DFT results

According to HSE06//r²SCAN+rVV10, the reaction NH2(surface) + 1/2 Cl2(g) → Cl(surface) + 1/2 N2(g) + H2(g) on GaN(0001), with NH2 on three in four of the top Ga atoms and NH3 on the rest, after replacing 5.7 NH2 per nm² by Cl (1.05 nm² cell) (remark: not checked against measurements; the polar slab has an unscreened field) has a mean reaction energy (from zero up to this coverage) of -0.85 eV. At the RPBE//r²SCAN+rVV10 level, the reaction B-O-H* + ZrCl4 → B-O-ZrCl3* + HCl (next cycle's ligand exchange; following O-H* + BCl3 → O-BCl2* + HCl and then O-BCl2* + H2O → O-BCl(OH)* + HCl and then O-BCl(OH)* + H2O → O-B(OH)2* + HCl; the grafted B is bonded to one O of the surface) on SiO2(101) (α-cristobalite, 4.9 single silanols/nm²) (A_cell = 1.63 nm²) (remark: not checked against measurements) shows an adsorption energy before reaction (negative if bound) of 0.15 eV, a reaction energy (from the separated reactants to the separated products) of 0.43 eV, a reaction energy (from the separated reactants to the separated products, at the best site found) of 0.33 eV, a reaction energy (from the separated reactants to the adsorbed products, before desorption) of 0.48 eV and a desorption energy of the gaseous product of -0.05 eV. At the PBEsol + defect scattering theory level, the vacancy–oxygen complex (V_Al–O_i) in CuAl2 (copper dialuminide) (space group I4/mcm, No. 140) (remark: not checked against measurements) shows a residual resistivity in the dilute limit (averaged over directions) of 12.0 μΩ cm per at.%. According to r²SCAN+rVV10, one triplet O2 molecule in a-Ta2O5 (lowest-energy solute site in one amorphous cell, centred 3.24 Å from the nearest atom of the solute-free host, minimum solute–host separation r(O–O) = 2.95 Å) (remark: not checked against measurements; a learned potential made the glass; the search can miss sites where the gas takes an electron or reacts) has a solution energy (from the free gas, negative if bound) of -0.38 eV and a zero-point correction to the solution energy of 0.02 eV. At the HSE06 on r²SCAN+rVV10 geometries level, AlN in the flat-layer P6_3/mmc-type hexagonal structure (planarity imposed), with B on 4.17% and Lu on 4.17% of cation sites (fully relaxed, single Al44B2Lu2N48 SQS) (remark: this method missed its lab check) shows a theoretical band gap (counting any defect levels) of 4.12 eV. At the DFT-HSE06 level, a ruthenium atom occupying a zirconium lattice site in m-zirconium dioxide (charge -1, spin 1/2, about C1 symmetry, nucleus: Ru with 6 O at 1.99 to 2.23 Å, part of the defect and with the most spin) (remark: transition-metal guests' couplings missed their lab check; the orbital term is left out, and may be large) shows a principal ¹⁰¹Ru hyperfine value (smallest in size) of 15.0 MHz, a principal ¹⁰¹Ru hyperfine value (middle in size) of 73.2 MHz, a principal ¹⁰¹Ru hyperfine value (largest in size) of 132 MHz and a core-polarization part of the isotropic ¹⁰¹Ru hyperfine coupling of 22.3 MHz. According to RPBE, a single P adatom on bare β-Mo2N(001) (remark: not checked against measurements) has an adsorption energy from the free atom (negative if bound) of -5.140 eV. At the optB88-vdW//rev-vdW-DF2 level, SiHCl3 adsorbed on Ru/Si-terminated CsCl-type RuSi(110) precovered with 12.3 F per nm² (0.97 nm² cell) (remark: the same calculation in rev-vdW-DF2 missed its lab check on clean surfaces; the surface itself rearranges; the layer rearranges into a lower form than its reference; may include a further rebuilding of the surface) shows an adsorption energy (negative if bound) of -0.59 eV.